| compound | space group | case | theory | remark | result |
|---|---|---|---|---|---|
| LaZn12Al | Fm-3c | - | DFT (LDA) | - | formation energy -0.19 eV per atom |
| Cu$_{2}$ZnSnSeS$_{3}$ | #1 | - | DFT-HSE06 | - | formation energy -0.57 eV per atom |
| NaCr(SeO$_{3}$)$_{2}$ | #143 | - | r2SCAN+U | - | calculated band gap 2.91 eV |
| Y$_{5}$Ge$_{13}$ | #67 | - | DFT-r2SCAN | - | shear modulus 50 GPa; Young's modulus 122 GPa |
| SrZnGaSi5As2 | P3m1 | - | DFT-r2SCAN | without scattering by electrons; metallic, and in good metals electrons carry most of the heat; the lattice part leaves out scattering by electrons, so may be too high | lattice thermal conductivity along a at 300 K by the Boltzmann equation in r2SCAN 12.48 W/(m K); lattice thermal conductivity along b at 300 K by the Boltzmann equation in r2SCAN 12.48 W/(m K); lattice thermal conductivity along c at 300 K by the Boltzmann equation in r2SCAN 1.05 W/(m K); mean lattice thermal conductivity with one isotope of each element at 300 K by the Boltzmann equation in r2SCAN 9.20 W/(m K); lattice thermal conductivity in its best direction at 300 K by the Boltzmann equation in r2SCAN 12.48 W/(m K) |
| BeZn3Al4Sb4Te4 | Pm | - | r2SCAN+rVV10 | - | volume 27.9 Å³ per atom |
| HgZn$_{10}$Tl | #141 | - | DFT-PBEsol | - | shear modulus 33 GPa; Young's modulus 87 GPa |
| MgTi$_{5}$N$_{6}$ | #12 | - | DFT-r2SCAN | - | width of the hyperbolic range of photon energy 0.00 eV; chroma C* 44; lightness L* 65; redness a* 29; yellowness b* 33; least plasma energy over polarisations 4.20 eV |
| UWO$_{6}$ | #148 | - | r2SCAN+U | - | density 7.23 g/cm³; energy above competing phases 56 meV/atom |
| Po$_{2}$Te | #123 | - | DFT-r2SCAN | - | shear modulus 8 GPa; Young's modulus 22 GPa |
| KNdTi$_{2}$O$_{6}$ | #225 | (110) surface plane | r2SCAN+rVV10 | 4f levels left out | ionization potential 6.42 eV |
| GeOF$_{2}$ | #15 | - | DFT-HSE06 | - | formation energy -2.07 eV per atom |
| Sr₂AuTe | R3̄m, #166 | - | r2SCAN+rVV10 | - | calculated band gap 0.00 eV |
| BaPt$_{3}$Zn$_{2}$ | #191 | spin-orbit: if heavy | Ziman's formula (on r2SCAN's electron-phonon coupling, with PBEsol's spin-orbit correction) | - | rise of the phonon-limited resistivity with temperature at 300 K in r2SCAN, with any correction for spin-orbit coupling 0.346 % per K |
| CdAsP | #24 | - | DFT-HSE06 | - | calculated least direct gap 1.76 eV; density 5.05 g/cm³; energy above competing phases 37 meV/atom |
| CdPdO$_{3}$ | #148 | - | r2SCAN+rVV10 | - | shear modulus 46 GPa; Young's modulus 125 GPa |
| Pt$_{2}$SnS$_{6}$ | #162 | - | r2SCAN+rVV10 | - | volume 21.1 Å³ per atom |
| barium orthotellurate | #9 | - | DFT-r2SCAN | - | formation energy -2.50 eV per atom |
| Ta5Nb2 | P6/mmm | (10-11) surface | DFT-r2SCAN | - | surface energy 2.44 J/m² |
| Ti$_{2}$BN | #63 | - | linear response in r2SCAN | - | electron-phonon coupling λ 0.37 |
| K$_{2}$Ba$_{4}$Zn$_{5}$Sn$_{29}$ | #146 | - | r2SCAN+rVV10 | - | volume 32.3 Å³ per atom |
| CsRb$_{2}$TlRe$_{4}$Te$_{10}$ | #146 | - | r2SCAN+rVV10 | - | net magnetic moment 0.00 μB per atom |
| CuHg2InS4 | I-42m | temperature: 300, mass of: S, mass: 79.0 | Boltzmann equation in r2SCAN, with S's mass set to 79 | without scattering by electrons | lattice thermal conductivity along b at 300 K by the Boltzmann equation in r2SCAN, with one element's mass changed 1.57 W/(m K); lattice thermal conductivity along c at 300 K by the Boltzmann equation in r2SCAN, with one element's mass changed 0.94 W/(m K) |
| KAu$_{5}$Ga$_{8}$ | #164 | (01$\bar{1}$2) surface plane | DFT-r2SCAN | - | surface energy 0.64 J/m² |
| MnCoSn | #63 | (001) surface plane | DFT-r2SCAN | - | work function 4.77 eV |
| Zr$_{2}$OsPtSb$_{2}$ | #11 | (10$\bar{1}$) surface plane | DFT-r2SCAN | - | surface energy 1.14 J/m² |
| aluminum orthoarsenate | #65 | temperature: 300 | DFT-HSE06 | - | lattice thermal conductivity along c at 300 K by the Boltzmann equation in HSE06 70.75 W/(m K) |
| HfW$_{2}$N$_{4}$ | #26 | (100) surface plane | DFT-r2SCAN | - | ionization potential 2.78 eV |
| double perovskite strontium aluminum tantalate | - | temperature: 300 | Boltzmann equation in the hybrid HSE06 | - | mean lattice thermal conductivity in HSE06 at 300 K 9.1 W/(m K); lattice thermal conductivity in its worst direction at 300 K by the Boltzmann equation in HSE06 9.11 W/(m K); ratio of the best direction's lattice thermal conductivity to the worst's at 300 K by the Boltzmann equation in HSE06 1.00; mean width of the phonons, as a share of their frequency, at 300 K by the Boltzmann equation in HSE06 1.89 %; share of the lattice thermal conductivity that is tunnelling between modes at 300 K by the Boltzmann equation in HSE06 7.30 % |
| boron subarsenide | #166 | - | TASK | - | calculated excess of the least direct gap over the band gap in TASK 0.00 eV |
| CuAl$_{4}$As$_{2}$ | #166 | - | DFT-r2SCAN | - | density 3.81 g/cm³; cohesive energy 3.73 eV/atom; states at Fermi level 0.21 per eV per atom |
| Th3P4-type Th$_{3}$As$_{4}$ | - | temperature: 600, bands: hse06, carriers: holes, doping: 19 | r2SCAN's bands fitted to HSE06's (with spin-orbit coupling) | - | band gap of the bands used, in HSE06 with spin-orbit coupling 0.43 eV |